Calculated properties

Calculations on the (11-20) surface of BiAgPI [R3m] (8.1 Å film) with PBEsol+D3(BJ) (remark: doubtful: it includes the strain energy of another functional's geometry) yield a γ_surf of 0.68 J/m². With GGA-PBEsol, we obtain for the (100) surface of NiPdGeSi [Pmn2_1] (6.9 Å film) a γ_surf of 1.63 J/m². With GGA-PBE, we obtain for the (110) surface of IrRu [P4/mmm] (5.7 Å film) a γ_surf of 3.09 J/m². Calculations on the (100) surface of CaGa [Cmcm] (5.9 Å film) with vdW-DF-cx (remark: doubtful: it includes the strain energy of another functional's geometry) yield a γ_surf of 0.97 J/m². With RPBE, we obtain for the (110) surface of zinc-blende InSb [F-43m] (11.4 Å film) (remark: doubtful: it includes the strain energy of another functional's geometry) a γ_surf of 0.29 J/m². With GGA-PBE, we obtain for the (10-10) surface of AlMg [R-3m] (4.4 Å film) a γ_surf of 0.79 J/m². With PET-MAD-S 1.6+D3(BJ) (machine-learned potential), we obtain for the (100) surface of ordered RuGe0.5Si0.5 [P2_1] (4.8 Å film) a γ_surf of 2.27 J/m². With GGA-PBE, we obtain for the (11-20) surface of MoZrN2 [P-6m2] (3.7 Å film) a γ_surf of 1.36 J/m². With PET-MAD-S 1.6 (machine-learned potential), we obtain for the (11-20) surface of GaAlSb2 [R3m] (6.5 Å film) a γ_surf of 0.63 J/m². Calculations on the (11-20) surface of CdHgSSe [R3m] (6.4 Å film) with PBE+D3 yield a γ_surf of 0.48 J/m². With GGA-PBEsol, we obtain for the (11-20) surface of ZnCdMgO3 [P3m1] (9.3 Å film) a γ_surf of 1.52 J/m². With r²SCAN, we obtain for the (100) surface of SrPd2As2 [I4/mmm] (4.4 Å film) (remark: doubtful: it includes the strain energy of another functional's geometry) a γ_surf of 0.76 J/m². Calculations on the (11-20) surface of PdCs2C2 [P-3m1] (11.5 Å film) with MACE-MPA-0 (machine-learned potential) yield a γ_surf of 0.24 J/m². Calculations on the (100) surface of MnP-type NiGe (13.3 Å film) with LDA (remark: doubtful: it includes the strain energy of another functional's geometry) yield a γ_surf of 2.22 J/m². With PET-OMAD-S (machine-learned potential), we obtain for the (010) surface of K4NaCl5 [Immm] (6.2 Å film) a γ_surf of 0.12 J/m². With PBEsol+U, we obtain for the (001) surface of ordered Hf0.5Ti0.5O2 [P2_1] (15.1 Å film) (remark: doubtful: it includes the strain energy of another functional's geometry) a γ_surf of 2.57 J/m².